First-principles data

CaRuGe [P4/nmm, tetragonal] was studied in PBEsol, where its constant-volume pressure rise per kelvin at room temperature from DFT-PBEsol equals 1.76 MPa/K.

La7Pt8Bi3 [P6/mmm] was studied in PBE, where its formation energy from the elements equals -1.07 eV/atom.

Within r2SCAN, wurtzite manganese monoxide is found to have a density of 4.58 g/cm3, a decomposition energy (negative if stable) of -81 meV per atom and an energy of cohesion of 4.94 eV/atom. In the lab, MnO (Fm-3m) shows a density of 5.39 g/cm³ (single crystal, 298 K). In the lab, MnO (rock-salt, Fm-3m) shows a cohesive energy of 4.75 eV per atom.

Within r2SCAN+D4, GaSe₃S₃Br₃ [C2/m, monoclinic] is found to have a net magnetic moment μ of 0.00 Bohr magnetons per atom.